Relaxed structures from a DFT study of the reaction Al-O-H* + SiH(NMe2)3 → Al-O-SiH(NMe2)2* + HNMe2 (next cycle's ligand exchange; following O-H* + AlMe3 → O-AlMe2* + CH4 and then O-AlMe2* + H2O → O-AlMe(OH)* + CH4 and then O-AlMe(OH)* + H2O → O-Al(OH)2* + CH4; the grafted Al is bonded to one O and one OH of the surface) on α-cristobalite SiO2(101) with 4.9 single silanols per nm²

They can include metastable forms, forms that only their symmetry keeps from distorting, and reference structures, such as a clean host or a free molecule. Many lattices were held, and may come from another functional. Learned potentials proposed many of the starting structures, and made any amorphous part.

A slab (1 Al, 6 C, 36 H, 3 N, 66 O and 33 Si atoms), relaxed in r2SCAN+rVV10 with the first 40 atoms held:
145
Lattice="12.8567 0 0 -2.0524 12.6918 0 0 0 27.5" pbc="T T F"
H 7.08 2.814 6
H 3.353 5.987 6
H -0.375 9.16 6
H 8.755 12.333 6
H 1.73 0.184 6.474
H 10.859 3.357 6.474
H 7.132 6.53 6.474
H 3.405 9.703 6.474
O 5.86 1.102 7.332
O 2.133 4.275 7.332
O 11.262 7.448 7.332
O 7.535 10.621 7.332
Si 6.589 2.542 7.355
Si 2.862 5.715 7.355
Si -0.866 8.888 7.355
Si 8.264 12.061 7.355
Si 2.254 0.294 7.843
O 9.266 0.518 7.774
Si 11.383 3.467 7.843
O 5.539 3.691 7.774
Si 7.656 6.64 7.843
O 1.812 6.864 7.774
Si 3.929 9.813 7.843
O 10.942 10.037 7.774
O 0 2.816 7.898
O 9.129 5.989 7.898
O 5.402 9.162 7.898
O 1.675 12.335 7.898
Si 5.232 0.017 8.345
O 2.383 1.84 8.29
Si 1.505 3.19 8.345
O 11.512 5.013 8.29
Si 10.634 6.363 8.345
O 7.785 8.186 8.29
Si 6.907 9.536 8.345
O 4.058 11.358 8.29
O 7.806 2.577 8.414
O 4.078 5.75 8.414
O 0.351 8.923 8.414
O 9.48 12.096 8.414
Si 5.377 4.894 8.847
Si 1.649 8.061 8.849
Si 9.108 1.722 8.852
O 10.409 2.676 8.869
O 6.681 5.849 8.866
O 2.952 9.021 8.868
Si 10.786 11.238 8.859
O -0.774 12.201 8.865
O 5.218 0.673 9.824
O 1.534 3.857 9.807
O 10.633 6.995 9.835
O 6.92 10.161 9.834
O 5.174 4.304 10.334
O 1.441 7.435 10.322
O 8.933 1.15 10.36
O 10.642 10.671 10.367
O 0.07 2.193 11.207
Si 0.849 3.615 11.239
Si 4.537 0.443 11.268
O 9.161 5.395 11.308
Si 9.979 6.795 11.296
O 5.444 8.544 11.313
Si 6.27 9.929 11.287
O 1.74 11.704 11.258
O 3.524 1.637 11.647
O -0.189 4.81 11.557
O 8.995 8.032 11.635
O 5.263 11.169 11.603
Si 1.939 7.659 11.846
Si 9.429 1.4 11.884
Si 5.661 4.534 11.859
Si -1.733 10.903 11.904
O 7.114 3.871 12.093
O 3.402 7.019 12.081
O 10.889 0.785 12.167
O 5.814 6.099 12.217
O 2.082 9.23 12.156
O -0.274 10.29 12.208
O -1.631 12.48 12.246
O 9.52 2.963 12.252
O 5.747 0.487 12.362
Si 12.447 1.16 12.366
O 2.002 3.652 12.366
Si 8.635 4.313 12.396
O 11.15 6.779 12.415
Si 4.932 7.441 12.403
O 7.429 9.983 12.41
Si 1.299 10.626 12.406
Si -0.381 5.907 12.738
Si 5.031 12.357 12.655
O 8.367 0.609 12.841
Si 3.318 2.791 12.774
O 4.594 3.791 12.816
O 0.887 6.909 12.825
Si 8.782 9.157 12.792
O 10.042 10.163 12.851
O -0.159 1.871 13.817
O 1.741 11.203 13.825
O 8.727 4.912 13.9
O 5.196 7.986 13.896
H 0.757 1.83 14.137
H -0.511 4.182 14.147
O 4.673 11.632 14.137
O 3.053 2.131 14.218
O -0.631 5.142 14.153
H 9.579 5.243 14.207
O 8.603 8.507 14.262
H 7.764 8.056 14.419
H 4.538 8.535 14.406
H 5.352 11.038 14.493
H 5.536 2.806 14.906
H 3.524 5.389 14.878
H 3.277 2.737 15.012
Al 3.003 11.134 14.988
O 3.633 9.539 15.329
H 6.613 1.497 15.41
H 7.209 3.174 15.351
C 6.34 2.546 15.592
H 5.096 4.963 15.577
H 1.511 4.316 15.671
C 4.033 5.068 15.794
H 3.453 9.147 16.185
N 3.467 3.796 16.262
O 2.889 12.108 16.374
H 4.3 0.119 16.478
H 3.905 5.862 16.545
C 2.039 3.964 16.564
H 1.601 3.011 16.873
N 5.942 2.738 16.979
H 1.872 4.7 17.364
Si 4.337 2.915 17.515
H 3.505 1.687 17.669
H 7.901 2.862 17.737
H 7.203 1.226 17.754
C 6.976 2.292 17.899
H 5.824 5.021 18.56
H 6.659 2.436 18.934
N 4.342 3.626 19.067
C 5.168 4.771 19.397
H 4.557 5.654 19.635
H 2.885 2.341 19.855
C 3.469 3.216 20.147
H 5.801 4.564 20.272
H 2.769 4.016 20.429
H 4.049 2.954 21.045

A slab (1 Al, 6 C, 36 H, 3 N, 66 O and 33 Si atoms), relaxed in r2SCAN+rVV10 with the first 40 atoms held:
145
Lattice="12.8567 0 0 -2.0524 12.6918 0 0 0 27.5" pbc="T T F"
H 7.08 2.814 6
H 3.353 5.987 6
H -0.375 9.16 6
H 8.755 12.333 6
H 1.73 0.184 6.474
H 10.859 3.357 6.474
H 7.132 6.53 6.474
H 3.405 9.703 6.474
O 5.86 1.102 7.332
O 2.133 4.275 7.332
O 11.262 7.448 7.332
O 7.535 10.621 7.332
Si 6.589 2.542 7.355
Si 2.862 5.715 7.355
Si -0.866 8.888 7.355
Si 8.264 12.061 7.355
Si 2.254 0.294 7.843
O 9.266 0.518 7.774
Si 11.383 3.467 7.843
O 5.539 3.691 7.774
Si 7.656 6.64 7.843
O 1.812 6.864 7.774
Si 3.929 9.813 7.843
O 10.942 10.037 7.774
O 0 2.816 7.898
O 9.129 5.989 7.898
O 5.402 9.162 7.898
O 1.675 12.335 7.898
Si 5.232 0.017 8.345
O 2.383 1.84 8.29
Si 1.505 3.19 8.345
O 11.512 5.013 8.29
Si 10.634 6.363 8.345
O 7.785 8.186 8.29
Si 6.907 9.536 8.345
O 4.058 11.358 8.29
O 7.806 2.577 8.414
O 4.078 5.75 8.414
O 0.351 8.923 8.414
O 9.48 12.096 8.414
Si 1.644 8.06 8.843
Si 9.11 1.721 8.856
O 10.408 2.678 8.867
Si 5.377 4.896 8.862
O 6.683 5.848 8.863
O 2.952 9.014 8.868
Si 10.783 11.238 8.853
O -0.775 12.196 8.864
O 5.227 0.668 9.823
O 1.537 3.845 9.813
O 10.644 6.997 9.829
O 6.941 10.156 9.837
O 1.391 7.425 10.303
O 10.606 10.652 10.346
O 8.953 1.151 10.37
O 5.186 4.379 10.381
O 0.062 2.186 11.215
Si 0.858 3.601 11.249
O 9.161 5.354 11.25
O 1.716 11.714 11.245
Si 4.525 0.451 11.262
Si 9.969 6.762 11.27
O 5.481 8.494 11.259
Si 6.291 9.893 11.284
O -0.184 4.803 11.549
O 3.552 1.672 11.626
O 8.967 7.984 11.607
O 5.26 11.109 11.604
Si 1.886 7.657 11.82
Si 9.418 1.38 11.908
Si 5.609 4.572 11.936
Si 11.092 10.882 11.878
O 3.354 7.009 12.023
O 2.057 9.226 12.12
O -0.306 10.252 12.143
O 10.889 0.811 12.228
O 7.086 3.96 12.186
O -1.649 12.455 12.217
O 9.454 2.942 12.298
O 5.741 0.446 12.359
Si 12.464 1.152 12.385
O 1.989 3.638 12.39
Si 8.634 4.332 12.398
O 5.728 6.131 12.386
O 11.122 6.754 12.405
Si 4.854 7.49 12.367
O 7.425 9.918 12.434
Si 1.257 10.616 12.365
Si -0.404 5.893 12.726
Si 5.015 12.297 12.651
O 8.355 0.547 12.831
Si 3.288 2.752 12.843
O 0.854 6.911 12.822
Si 8.789 9.094 12.782
O 10.014 10.144 12.827
O 4.558 3.786 12.862
O -0.058 1.826 13.835
O 4.943 8.344 13.759
O 1.639 11.163 13.807
O 8.859 5.024 13.86
H 0.894 1.822 14.068
O -0.704 5.127 14.136
O 4.599 11.547 14.11
O 3.001 2.054 14.23
H -0.396 4.212 14.198
H 9.779 5.076 14.159
O 8.674 8.389 14.232
H 8.458 7.45 14.25
H 5.063 10.717 14.322
H 4.326 8.185 14.481
H 7.106 1.916 14.721
H 4.03 0.961 14.869
H 5.538 2.715 14.876
Al 2.872 11.518 14.944
H 7.013 3.569 15.343
C 6.51 2.592 15.351
O 4.611 0.441 15.504
H 3.364 2.344 15.757
O 3.362 10.267 16.012
N 6.388 2.109 16.713
H 2.693 4.323 16.699
H 8.374 1.402 16.797
N 3.484 2.378 16.814
H 4.47 4.239 16.807
H 2.853 9.993 16.773
H 2.186 0.728 16.968
H 1.379 2.312 17.002
C 3.535 3.812 17.172
C 2.25 1.749 17.344
Si 4.992 1.379 17.381
C 7.678 2.03 17.373
H 8.138 3.025 17.469
H 2.606 12.674 17.747
H 3.479 3.927 18.254
H 7.578 1.601 18.371
H 2.285 1.744 18.435
H 6.019 3.751 18.689
N 5.1 1.9 19.053
C 5.671 3.143 19.525
H 4.279 0.118 19.791
H 4.945 3.735 20.106
C 4.661 1.074 20.156
H 6.531 2.96 20.189
H 3.86 1.557 20.739
H 5.485 0.863 20.855

A slab (1 Al, 6 C, 36 H, 3 N, 66 O and 33 Si atoms), relaxed in r2SCAN+rVV10 with the first 40 atoms held:
145
Lattice="12.8567 0 0 -2.0524 12.6918 0 0 0 27.5" pbc="T T F"
H 7.08 2.814 6
H 3.353 5.987 6
H -0.375 9.16 6
H 8.755 12.333 6
H 1.73 0.184 6.474
H 10.859 3.357 6.474
H 7.132 6.53 6.474
H 3.405 9.703 6.474
O 5.86 1.102 7.332
O 2.133 4.275 7.332
O 11.262 7.448 7.332
O 7.535 10.621 7.332
Si 6.589 2.542 7.355
Si 2.862 5.715 7.355
Si -0.866 8.888 7.355
Si 8.264 12.061 7.355
Si 2.254 0.294 7.843
O 9.266 0.518 7.774
Si 11.383 3.467 7.843
O 5.539 3.691 7.774
Si 7.656 6.64 7.843
O 1.812 6.864 7.774
Si 3.929 9.813 7.843
O 10.942 10.037 7.774
O 0 2.816 7.898
O 9.129 5.989 7.898
O 5.402 9.162 7.898
O 1.675 12.335 7.898
Si 5.232 0.017 8.345
O 2.383 1.84 8.29
Si 1.505 3.19 8.345
O 11.512 5.013 8.29
Si 10.634 6.363 8.345
O 7.785 8.186 8.29
Si 6.907 9.536 8.345
O 4.058 11.358 8.29
O 7.806 2.577 8.414
O 4.078 5.75 8.414
O 0.351 8.923 8.414
O 9.48 12.096 8.414
Si 1.643 8.061 8.846
Si 9.106 1.719 8.856
O 10.409 2.674 8.868
Si 5.379 4.898 8.862
O 6.686 5.847 8.864
O 2.953 9.012 8.869
Si 10.781 11.238 8.852
O -0.775 12.196 8.865
O 5.25 0.669 9.821
O 1.533 3.81 9.838
O 10.642 7.008 9.82
O 6.976 10.156 9.831
O 1.383 7.442 10.314
O 10.588 10.653 10.342
O 8.915 1.154 10.365
O 5.189 4.4 10.39
Si 4.552 0.395 11.248
O 0.052 2.156 11.244
O 9.23 5.314 11.249
O 5.518 8.462 11.221
O 1.726 11.671 11.175
Si 0.863 3.558 11.283
Si 9.985 6.751 11.267
Si 6.315 9.869 11.266
O 3.577 1.612 11.635
O -0.143 4.775 11.624
O 8.95 7.939 11.618
O 5.273 11.083 11.552
Si 1.896 7.662 11.829
Si 9.389 1.349 11.905
Si 5.635 4.594 11.94
Si 11.079 10.858 11.874
O 3.37 7.024 11.99
O -0.31 10.236 12.102
O 10.859 0.75 12.162
O 7.112 3.989 12.173
O 2.059 9.227 12.16
O -1.664 12.426 12.245
O 9.446 2.903 12.326
Si 1.244 10.619 12.334
O 5.744 0.382 12.363
Si 12.417 1.109 12.388
O 2.003 3.539 12.432
Si 8.669 4.318 12.407
O 5.719 6.14 12.428
O 11.163 6.787 12.371
Si 4.861 7.513 12.365
O 7.431 9.898 12.43
Si 5.025 12.23 12.641
O 8.339 0.509 12.835
Si 3.352 2.72 12.805
O 4.594 3.757 12.85
Si -0.394 5.911 12.753
O 0.89 6.897 12.843
Si 8.782 9.057 12.79
O 10.02 10.095 12.822
O 4.932 8.431 13.713
O 1.598 11.261 13.743
O -0.203 1.773 13.856
O 8.894 5.028 13.856
O 4.62 11.393 14.049
H 5.018 10.499 14.121
H 0.697 1.706 14.207
O 3.073 2.034 14.241
H 9.809 5.059 14.177
O -0.796 5.221 14.173
O 8.654 8.362 14.24
H 8.476 7.415 14.272
H -0.348 4.402 14.417
H 4.25 8.426 14.406
H 3.696 5.94 14.482
H 6.212 2.086 14.58
H 3.694 1.4 14.659
H 1.781 4.553 14.92
Al 2.891 11.354 14.876
H 6.364 3.775 15.075
H 7.67 2.64 15.439
C 6.574 2.74 15.375
O 4.824 0.208 15.623
C 3.971 5.911 15.552
H 5.06 5.954 15.629
O 3.257 9.851 15.651
H 3.958 3.909 15.908
C 2.038 4.568 15.996
H 3.565 6.813 16.027
N 3.46 4.735 16.23
H 2.645 9.422 16.25
H 1.69 3.636 16.447
H 1.489 5.398 16.452
N 5.917 2.435 16.635
Si 5.421 0.84 17.016
H 5.995 4.37 17.459
H 4.446 12.604 17.463
C 6.323 3.349 17.692
H 3.51 2.782 17.824
H 7.416 3.364 17.82
H 2.301 1.501 18.101
N 4.33 0.912 18.323
C 3.275 1.902 18.426
H 5.87 3.059 18.641
H 1.121 11.928 18.925
H 2.882 11.739 19.071
C 2.059 12.451 19.172
H 3.161 2.231 19.468
H 4.051 0.058 20.227

A slab (1 Al, 6 C, 36 H, 3 N, 66 O and 33 Si atoms), relaxed in r2SCAN+rVV10 with the first 40 atoms held:
145
Lattice="12.8567 0 0 -2.0524 12.6918 0 0 0 27.5" pbc="T T F"
H 7.08 2.814 6
H 3.353 5.987 6
H -0.375 9.16 6
H 8.755 12.333 6
H 1.73 0.184 6.474
H 10.859 3.357 6.474
H 7.132 6.53 6.474
H 3.405 9.703 6.474
O 5.86 1.102 7.332
O 2.133 4.275 7.332
O 11.262 7.448 7.332
O 7.535 10.621 7.332
Si 6.589 2.542 7.355
Si 2.862 5.715 7.355
Si -0.866 8.888 7.355
Si 8.264 12.061 7.355
Si 2.254 0.294 7.843
O 9.266 0.518 7.774
Si 11.383 3.467 7.843
O 5.539 3.691 7.774
Si 7.656 6.64 7.843
O 1.812 6.864 7.774
Si 3.929 9.813 7.843
O 10.942 10.037 7.774
O 0 2.816 7.898
O 9.129 5.989 7.898
O 5.402 9.162 7.898
O 1.675 12.335 7.898
Si 5.232 0.017 8.345
O 2.383 1.84 8.29
Si 1.505 3.19 8.345
O 11.512 5.013 8.29
Si 10.634 6.363 8.345
O 7.785 8.186 8.29
Si 6.907 9.536 8.345
O 4.058 11.358 8.29
O 7.806 2.577 8.414
O 4.078 5.75 8.414
O 0.351 8.923 8.414
O 9.48 12.096 8.414
Si 1.645 8.063 8.843
Si 9.106 1.719 8.858
O 10.409 2.674 8.868
Si 5.377 4.896 8.859
O 6.683 5.847 8.865
O 2.953 9.015 8.868
Si 10.784 11.238 8.857
O -0.775 12.198 8.864
O 5.226 0.664 9.823
O 1.539 3.832 9.822
O 10.652 6.997 9.828
O 6.958 10.162 9.831
O 1.385 7.448 10.308
O 8.922 1.161 10.373
O 5.185 4.366 10.375
O 10.618 10.665 10.358
O 0.07 2.155 11.214
O 9.193 5.331 11.244
O 5.468 8.507 11.227
Si 4.546 0.427 11.267
Si 0.854 3.574 11.252
Si 9.981 6.75 11.268
Si 6.296 9.893 11.272
O 1.728 11.696 11.26
O 3.568 1.651 11.636
O -0.19 4.768 11.566
O 8.967 7.958 11.609
O 5.275 11.116 11.583
Si 1.906 7.659 11.821
Si 9.393 1.367 11.913
Si 5.628 4.58 11.921
Si 11.092 10.875 11.898
O 3.376 7.015 11.973
O 10.868 0.782 12.181
O 7.1 3.964 12.171
O 2.05 9.221 12.177
O -0.302 10.262 12.174
O 9.456 2.926 12.322
O -1.666 12.446 12.268
O 5.759 0.441 12.355
Si 12.43 1.137 12.382
O 1.987 3.604 12.401
Si 8.648 4.324 12.398
O 5.739 6.135 12.36
O 11.138 6.75 12.401
Si 4.87 7.505 12.358
O 7.43 9.909 12.422
Si 1.263 10.622 12.405
Si -0.396 5.88 12.726
Si 5.017 12.27 12.665
Si 3.319 2.766 12.8
O 0.871 6.883 12.801
Si 8.779 9.073 12.779
O 10.015 10.112 12.829
O 8.347 0.536 12.853
O 4.582 3.782 12.859
O -0.166 1.852 13.828
O 4.959 8.325 13.753
O 1.638 11.206 13.835
O 8.869 5.038 13.853
O -0.697 5.133 14.146
O 4.587 11.467 14.084
H 0.748 1.802 14.154
O 2.977 2.097 14.222
H -0.446 4.2 14.198
H 9.783 5.056 14.172
H 8.567 7.391 14.217
O 8.629 8.354 14.223
H 4.937 10.558 14.189
H 4.839 7.807 14.615
H 3.651 1.519 14.683
H 2.668 6.183 14.717
H 0.982 8.009 14.942
Al 2.87 11.56 14.985
H 5.253 5.087 15.116
H 6.612 6.22 15.238
O 4.766 0.551 15.385
H 1.418 4.314 15.727
C 5.732 5.829 15.761
C 0.908 8.117 16.024
Si 3.114 6.472 16.096
N 4.801 6.923 16.062
H 5.186 0.911 16.167
H 0.6 9.145 16.244
O 3.209 10.466 16.235
H 2.907 9.538 16.268
H 0.12 7.439 16.385
H 6.328 8.305 16.456
H 2.191 3.074 16.718
C 1.836 4.112 16.716
H 6.074 5.32 16.672
N 2.206 7.848 16.652
C 5.412 7.931 16.929
N 2.93 5.025 16.988
H 4.739 8.777 17.07
H 1.025 4.2 17.456
H 5.69 7.518 17.91
C 2.132 8.016 18.104
C 3.594 4.773 18.249
H 4.027 3.762 18.266
H 1.878 9.054 18.346
H 4.405 5.488 18.408
H 1.375 7.357 18.556
H 3.096 7.795 18.569
H 2.906 4.851 19.105

A slab (1 Al, 6 C, 36 H, 3 N, 66 O and 33 Si atoms), relaxed in r2SCAN+rVV10 with the first 40 atoms held:
145
Lattice="12.8567 0 0 -2.0524 12.6918 0 0 0 27.5" pbc="T T F"
H 7.08 2.814 6
H 3.353 5.987 6
H -0.375 9.16 6
H 8.755 12.333 6
H 1.73 0.184 6.474
H 10.859 3.357 6.474
H 7.132 6.53 6.474
H 3.405 9.703 6.474
O 5.86 1.102 7.332
O 2.133 4.275 7.332
O 11.262 7.448 7.332
O 7.535 10.621 7.332
Si 6.589 2.542 7.355
Si 2.862 5.715 7.355
Si -0.866 8.888 7.355
Si 8.264 12.061 7.355
Si 2.254 0.294 7.843
O 9.266 0.518 7.774
Si 11.383 3.467 7.843
O 5.539 3.691 7.774
Si 7.656 6.64 7.843
O 1.812 6.864 7.774
Si 3.929 9.813 7.843
O 10.942 10.037 7.774
O 0 2.816 7.898
O 9.129 5.989 7.898
O 5.402 9.162 7.898
O 1.675 12.335 7.898
Si 5.232 0.017 8.345
O 2.383 1.84 8.29
Si 1.505 3.19 8.345
O 11.512 5.013 8.29
Si 10.634 6.363 8.345
O 7.785 8.186 8.29
Si 6.907 9.536 8.345
O 4.058 11.358 8.29
O 7.806 2.577 8.414
O 4.078 5.75 8.414
O 0.351 8.923 8.414
O 9.48 12.096 8.414
Si 1.645 8.063 8.843
Si 9.106 1.719 8.858
O 10.409 2.674 8.868
Si 5.377 4.896 8.859
O 6.684 5.846 8.865
O 2.953 9.015 8.868
Si 10.784 11.238 8.857
O -0.775 12.198 8.863
O 5.224 0.664 9.824
O 1.54 3.831 9.822
O 10.653 6.997 9.828
O 6.958 10.162 9.831
O 1.385 7.448 10.308
O 8.922 1.159 10.371
O 5.185 4.367 10.375
O 10.619 10.666 10.358
O 0.069 2.156 11.214
O 9.191 5.333 11.243
O 5.468 8.506 11.223
Si 4.545 0.427 11.268
Si 0.853 3.575 11.252
Si 9.981 6.751 11.269
Si 6.295 9.892 11.271
O 1.725 11.698 11.262
O 3.569 1.652 11.638
O -0.19 4.769 11.564
O 8.969 7.961 11.607
O 5.273 11.115 11.581
Si 1.904 7.66 11.821
Si 9.392 1.366 11.911
Si 5.627 4.582 11.921
Si 11.091 10.877 11.899
O 3.375 7.016 11.973
O 10.867 0.784 12.182
O 7.099 3.966 12.174
O 2.049 9.221 12.177
O -0.304 10.262 12.178
O 9.453 2.926 12.318
O -1.665 12.447 12.268
O 5.759 0.44 12.355
Si 12.429 1.138 12.382
O 1.986 3.605 12.401
Si 8.648 4.324 12.396
O 5.737 6.137 12.359
O 11.137 6.749 12.402
Si 4.868 7.506 12.357
O 7.427 9.908 12.423
Si 1.261 10.622 12.407
Si -0.395 5.879 12.725
Si 5.016 12.267 12.664
Si 3.318 2.768 12.801
O 0.871 6.884 12.803
Si 8.778 9.073 12.779
O 10.011 10.116 12.829
O 8.347 0.534 12.851
O 4.58 3.785 12.86
O 4.955 8.331 13.749
O -0.167 1.854 13.829
O 1.636 11.204 13.837
O 8.872 5.036 13.852
O -0.693 5.131 14.146
O 4.587 11.462 14.082
H 0.749 1.806 14.152
O 2.976 2.102 14.225
H -0.44 4.198 14.196
H 9.788 5.05 14.169
H 8.581 7.387 14.213
O 8.627 8.351 14.221
H 4.933 10.552 14.181
H 4.833 7.817 14.614
H 3.65 1.523 14.683
H 2.661 6.172 14.743
H 0.987 8.001 14.947
Al 2.871 11.56 14.985
H 5.255 5.104 15.114
H 6.609 6.243 15.225
O 4.769 0.552 15.381
H 1.418 4.312 15.8
C 5.734 5.848 15.755
C 0.909 8.116 16.029
Si 3.117 6.477 16.116
N 4.801 6.938 16.061
H 5.2 0.915 16.156
H 0.599 9.146 16.24
O 3.206 10.47 16.24
H 2.905 9.542 16.273
H 0.119 7.44 16.391
H 6.329 8.321 16.453
H 6.085 5.342 16.664
N 2.204 7.852 16.664
H 2.235 3.077 16.763
C 1.866 4.11 16.776
C 5.413 7.948 16.927
N 2.953 5.039 17.025
H 4.74 8.794 17.068
H 1.074 4.183 17.538
H 5.691 7.536 17.909
C 2.126 8.033 18.113
H 4.071 3.797 18.304
C 3.635 4.805 18.279
H 1.872 9.073 18.346
H 4.447 5.524 18.417
H 1.367 7.378 18.568
H 3.088 7.814 18.584
H 2.958 4.893 19.144

A slab (1 Al, 6 C, 36 H, 3 N, 66 O and 33 Si atoms), relaxed in r2SCAN+rVV10 with the first 40 atoms held:
145
Lattice="12.8567 0 0 -2.0524 12.6918 0 0 0 27.5" pbc="T T F"
H 7.08 2.814 6
H 3.353 5.987 6
H -0.375 9.16 6
H 8.755 12.333 6
H 1.73 0.184 6.474
H 10.859 3.357 6.474
H 7.132 6.53 6.474
H 3.405 9.703 6.474
O 5.86 1.102 7.332
O 2.133 4.275 7.332
O 11.262 7.448 7.332
O 7.535 10.621 7.332
Si 6.589 2.542 7.355
Si 2.862 5.715 7.355
Si -0.866 8.888 7.355
Si 8.264 12.061 7.355
Si 2.254 0.294 7.843
O 9.266 0.518 7.774
Si 11.383 3.467 7.843
O 5.539 3.691 7.774
Si 7.656 6.64 7.843
O 1.812 6.864 7.774
Si 3.929 9.813 7.843
O 10.942 10.037 7.774
O 0 2.816 7.898
O 9.129 5.989 7.898
O 5.402 9.162 7.898
O 1.675 12.335 7.898
Si 5.232 0.017 8.345
O 2.383 1.84 8.29
Si 1.505 3.19 8.345
O 11.512 5.013 8.29
Si 10.634 6.363 8.345
O 7.785 8.186 8.29
Si 6.907 9.536 8.345
O 4.058 11.358 8.29
O 7.806 2.577 8.414
O 4.078 5.75 8.414
O 0.351 8.923 8.414
O 9.48 12.096 8.414
Si 1.645 8.063 8.844
Si 9.106 1.719 8.859
O 10.409 2.674 8.868
Si 5.377 4.896 8.859
O 6.684 5.846 8.864
O 2.953 9.015 8.867
Si 10.784 11.237 8.857
O -0.775 12.198 8.863
O 5.226 0.663 9.824
O 1.538 3.832 9.822
O 10.652 6.998 9.827
O 6.958 10.164 9.83
O 1.384 7.449 10.31
O 8.924 1.16 10.373
O 5.186 4.369 10.377
O 10.619 10.663 10.357
O 0.065 2.162 11.218
O 9.193 5.333 11.243
O 5.465 8.51 11.221
Si 4.545 0.43 11.267
Si 0.853 3.578 11.254
Si 9.981 6.753 11.268
Si 6.293 9.896 11.269
O 1.721 11.703 11.264
O 3.571 1.659 11.632
O -0.186 4.777 11.567
O 8.967 7.96 11.608
O 5.272 11.12 11.578
Si 1.904 7.664 11.823
Si 9.392 1.367 11.914
Si 5.627 4.586 11.923
Si 11.09 10.877 11.898
O 3.374 7.019 11.976
O 10.867 0.785 12.187
O 7.099 3.971 12.177
O 2.05 9.227 12.172
O -0.305 10.263 12.178
O 9.453 2.927 12.32
O -1.667 12.448 12.263
O 5.756 0.442 12.356
Si 12.429 1.14 12.384
O 1.987 3.607 12.402
Si 8.649 4.326 12.398
O 5.737 6.141 12.36
O 11.137 6.754 12.401
Si 4.868 7.511 12.356
O 7.426 9.912 12.42
Si 1.26 10.624 12.408
Si -0.394 5.887 12.728
Si 5.014 12.269 12.664
Si 3.32 2.77 12.799
O 0.87 6.893 12.809
Si 8.775 9.075 12.777
O 10.01 10.116 12.827
O 8.345 0.535 12.853
O 4.581 3.789 12.861
O 4.957 8.339 13.746
O -0.162 1.849 13.832
O 1.636 11.202 13.839
O 8.878 5.039 13.853
O -0.697 5.139 14.148
O 4.584 11.46 14.08
H 0.754 1.798 14.153
O 2.978 2.095 14.219
H -0.432 4.21 14.207
H 9.793 5.051 14.169
H 8.598 7.392 14.218
O 8.616 8.356 14.22
H 4.928 10.547 14.174
H 4.857 7.825 14.614
H 3.653 1.517 14.679
H 2.706 6.195 14.764
Al 2.87 11.557 14.988
H 5.326 5.121 15.127
H 0.975 7.929 15.051
H 6.66 6.285 15.2
O 4.768 0.548 15.386
H 1.486 4.316 15.804
C 5.805 5.88 15.751
Si 3.181 6.479 16.135
N 4.859 6.957 16.067
C 0.94 8.071 16.131
H 5.18 0.907 16.172
O 3.21 10.469 16.243
H 0.628 9.103 16.33
H 2.92 9.537 16.287
H 6.373 8.366 16.417
H 0.175 7.397 16.545
H 2.313 3.065 16.737
H 6.184 5.389 16.657
N 2.263 7.835 16.719
C 1.947 4.099 16.772
C 5.471 7.985 16.911
N 3.04 5.021 17.018
H 4.787 8.822 17.056
H 1.167 4.163 17.546
H 5.772 7.586 17.891
H 4.209 3.76 18.235
C 2.235 8.015 18.171
C 3.751 4.76 18.25
H 4.549 5.492 18.398
H 1.974 9.05 18.415
H 3.218 7.81 18.605
H 1.504 7.347 18.652
H 3.088 4.805 19.128
